Simulation summary

- tetragonal SrCu₂GeP (space group I4mm, #107): r2SCAN shear modulus 58.0 GPa, modulus of elasticity 142 GPa, Poisson's ratio 0.23, ρ_calc 6.06 g/cm3, bulk modulus (K) 86.2 GPa, elastic anisotropy (universal index) 0.20
- triclinic FeTc₂F₈ (space group P1̄, #2): r2SCAN+U electric field gradient Vzz at Fe 19.3 ×10²¹ V/m², asymmetry parameter of the electric field gradient at Fe 0.09, electric field gradient Vzz at Tc 17.6 ×10²¹ V/m², asymmetry parameter of the electric field gradient at Tc 0.02, unsigned quadrupole coupling constant (QCC) of Tc 54.8 MHz, highest zero-field quadrupole resonance frequency of the Tc nuclei 9.13 MHz
- Pd3PtAg4 (space group Immm): r2SCAN volume 16.1 A^3/atom
- Sc2Hf2N3 (space group C2/m): r2SCAN average Bader charge of Sc 1.52 e, average Bader charge of Hf 1.51 e, average Bader charge of N -2.02 e